When the initial uptake of trimethylaluminium with no inhibitor on Cu2O(100) (native Cu oxide model, 5.6 bridging OH/nm²) vs. a-SiO2 (4.1 OH/nm²) (partial pressure of the precursor: 10 Pa) is calculated with transition-state theory on r2SCAN+rVV10 (no better than guessing on published processes) (remark: this method missed its lab check on sticking probabilities; first steps on ideal surfaces, not a film's selectivity; one patch of a glass that a learned potential made; the slab has a lower form; this approach missed its lab check on selectivity), the log10 of the uptake rate on oxidised Cu over that on SiO2 (150 °C) is 0.0, the log10 of the uptake rate on oxidised Cu over that on SiO2 (250 °C) is 0.0 and the log10 of the uptake rate on oxidised Cu over that on SiO2 (350 °C) is 0.0.